DFT results

| Crystal | Space group | Case | Theory | Remark | Result |
|---|---|---|---|---|---|
| trigonal NiCoAsI | P3m1, No. 156 | 2D slab, 1L | LDA | - | D(E) averaged from about 0.2 eV below to about 0.2 eV above EF 0.857 states/eV per atom |
| orthorhombic ordered Sc0.875Al0.125N | Cmmm, No. 65 | Mn atom occupying a Sc lattice site (MnSc) (site 3 of 3), on 1 of 14 sublattice sites | LDA | - | unit-cell edge length a 6.202 angstrom; b 17.38 angstrom; c 3.098 angstrom; average distance from the dopant site to its 6 nearest neighbors 2.144 angstrom; relative change in volume per atom -1.613 % |
| hexagonal ordered Sn1.5Si1.5N4 | P-6, No. 174 | neutral vacancy on the N sublattice (VN) (next to 2 Si), 28-atom supercell | r2SCAN | doubtful | total spin moment per cell 0.333 μB; largest on-site spin moment 0.046 μB |
| tetragonal Nb2SiC (110) surface | P4/mmm, No. 123 | slab thickness = 4.8 Å | PBE | - | surface energy per unit area 0.42 J m-2 |